Calculated properties

Task: estimate the r²SCAN result for tetragonal BaPtZn (P4/nmm, #129).
Answer: density 8.74 g/cm³, cohesive energy 3.76 eV/atom and states at Fermi level 0.282 per eV per atom

Task: estimate the GGA-PBEsol result for Pt3Bi2Sb (Cmcm).
Answer: density 14.19 g/cm³ and states at Fermi level 0.46 per eV per atom

Task: estimate the r2SCAN+rVV10 result for orthorhombic LiOH·H2O (Ama2, #40).
Answer: density 1.58 g/cm³, energy above competing phases 13 meV/atom and cohesive energy 3.76 eV/atom
In the lab, LiOH(H2O) (monoclinic, C2/m) shows a density of 1.51 g/cm³.

Task: estimate the r²SCAN result for trigonal Ni3ReTe8 (P-3m1, #164).
Answer: density 7.82 g/cm³, energy above competing phases 118 meV/atom, cohesive energy 3.40 eV/atom and states at Fermi level 0.55 per eV per atom

Task: estimate the r²SCAN result for Ag2HgSiSe2S2 (C2).
Answer: density 5.80 g/cm³, energy above competing phases 37 meV/atom and cohesive energy 3.09 eV/atom

Task: estimate the r²SCAN result for monoclinic CsMg4B3N6 (P2_1/c, #14).
Answer: density 2.57 g/cm³, energy above competing phases 24 meV/atom and cohesive energy 4.93 eV/atom

Task: estimate the r²SCAN result for tetragonal CaBe2N2 (I4/mcm, #140).
Answer: density 2.73 g/cm³, energy above competing phases -92 meV/atom and cohesive energy 5.13 eV/atom

Task: estimate the r²SCAN result for orthorhombic VFe3B4 (Pmmn, #59).
Answer: density 6.54 g/cm³, energy above competing phases 34 meV/atom, cohesive energy 5.84 eV/atom and states at Fermi level 0.44 per eV per atom

Task: estimate the r2SCAN+rVV10 result for tetragonal ordered Mg0.2Hg0.8Se0.2S0.8 (I-4, #82).
Answer: density 6.72 g/cm³, energy above competing phases 51 meV/atom and cohesive energy 2.46 eV/atom

Q: What does HSE give for CaNdAlO4 (Pnma)?
A: The density is 4.47 g/cm³ and the energy above competing phases is 2 meV/atom.
Experimentally, CaNdAlO4 (K2NiF4 type, I4/mmm) has a density of 5.52 g/cm³.

Q: What does r²SCAN give for orthorhombic Ca3MnN3 (Cmcm, #63)?
A: The density is 3.39 g/cm³, the energy above competing phases is -48 meV/atom and the cohesive energy is 4.45 eV/atom.

Q: What does r²SCAN give for orthorhombic BaNb2O5 (Cmmm, #65)?
A: The density is 6.51 g/cm³, the energy above competing phases is 29 meV/atom, the cohesive energy is 6.63 eV/atom and the states at Fermi level is 0.22 per eV per atom.

Task: estimate the r²SCAN result for triclinic GdCu11AlNb3O16 (P1, #1).
Answer: density 5.86 g/cm³, energy above competing phases 218 meV/atom and cohesive energy 5.17 eV/atom

Task: estimate the r²SCAN result for cubic Ni2Cd3Ge (Fd-3m, #227).
Answer: density 9.30 g/cm³, energy above competing phases 11 meV/atom, cohesive energy 2.85 eV/atom and states at Fermi level 0.38 per eV per atom

Q: What does r²SCAN give for cubic Lu3AlN (Pm-3m, #221)?
A: The density is 9.60 g/cm³, the energy above competing phases is -34 meV/atom, the cohesive energy is 5.33 eV/atom and the states at Fermi level is 0.38 per eV per atom.

Q: What does r²SCAN give for ScPt8 (I4/mmm)?
A: The density is 19.13 g/cm³, the energy above competing phases is -16 meV/atom, the cohesive energy is 6.01 eV/atom and the states at Fermi level is 1.04 per eV per atom.

Task: estimate the r2SCAN+rVV10 result for tetragonal Hg8GaGe2AsTe16 (P-4, #81).
Answer: density 7.19 g/cm³, energy above competing phases 27 meV/atom and cohesive energy 2.27 eV/atom

Q: What does r2SCAN+rVV10 give for K (Im-3m)?
A: The density is 0.87 g/cm³, the cohesive energy is 0.92 eV/atom and the states at Fermi level is 0.715 per eV per atom.
In experiments on it, the density is 0.86 g/cm³ (cubic, 293 K) and the cohesive energy is 90 kJ/mol.

Q: What does r²SCAN give for tetragonal Ti5O4 (I4/m, #87)?
A: The density is 5.40 g/cm³, the energy above competing phases is 139 meV/atom, the cohesive energy is 6.26 eV/atom and the states at Fermi level is 0.49 per eV per atom.

Task: estimate the r²SCAN result for rhombohedral ordered Sr0.25Ca0.75ZrO3 (R3, #146).
Answer: density 4.72 g/cm³, energy above competing phases 18 meV/atom and cohesive energy 6.82 eV/atom

Q: What does r²SCAN give for Sr3PbSc2As2O12 (Pn-3m)?
A: The density is 6.24 g/cm³, the energy above competing phases is 69 meV/atom and the cohesive energy is 5.44 eV/atom.

Task: estimate the r²SCAN result for hexagonal Cu3S4 (P6_3/m, #176).
Answer: density 3.60 g/cm³, energy above competing phases 288 meV/atom, cohesive energy 3.32 eV/atom and states at Fermi level 1.08 per eV per atom

Task: estimate the r2SCAN+rVV10 result for cubic ordered Hg0.25Cd0.75Te (P-43m, #215).
Answer: density 6.28 g/cm³, energy above competing phases 4 meV/atom and cohesive energy 2.27 eV/atom

Task: estimate the r2SCAN+rVV10 result for triclinic Na16Li4H2(CH3)(CN2)8(NH2) (P1, #1).
Answer: density 1.97 g/cm³, energy above competing phases 42 meV/atom and cohesive energy 4.15 eV/atom

Q: What does r2SCAN+rVV10 give for orthorhombic Cs2NaAl2AsSe3 (Pnma, #62)?
A: The density is 3.94 g/cm³, the energy above competing phases is 43 meV/atom and the cohesive energy is 3.54 eV/atom.

Q: What does r²SCAN give for tetragonal NiAl2O (P-4m2, #115)?
A: The density is 4.36 g/cm³, the cohesive energy is 5.13 eV/atom and the states at Fermi level is 0.341 per eV per atom.

Q: What does r2SCAN+rVV10 give for rhombohedral Sr3Ca4Cd4Sb4Te5 (R-3m, #166)?
A: The density is 5.23 g/cm³, the energy above competing phases is 11 meV/atom and the cohesive energy is 3.45 eV/atom.

Q: What does r²SCAN give for MgBe2(PO4)2 (P21/c)?
A: The density is 2.97 g/cm³, the energy above competing phases is 29 meV/atom and the cohesive energy is 5.72 eV/atom.

Q: What does HSEsol give for monoclinic Pb31PdSe32 (C2/m, #12)?
A: The density is 8.34 g/cm³ and the energy above competing phases is 23 meV/atom.

Q: What does r2SCAN+rVV10 give for tetragonal KGaSb4Si2Se12 (P-42c, #112)?
A: The density is 4.56 g/cm³ and the cohesive energy is 3.33 eV/atom.

Q: What does r²SCAN give for orthorhombic Ti3CrC4 (Cmmm, #65)?
A: The density is 5.17 g/cm³, the energy above competing phases is 41 meV/atom, the cohesive energy is 6.69 eV/atom and the states at Fermi level is 0.24 per eV per atom.

Q: What does r2SCAN+rVV10 give for NaAu3TiTe4 (P-43m)?
A: The density is 7.30 g/cm³, the energy above competing phases is 68 meV/atom and the cohesive energy is 3.48 eV/atom.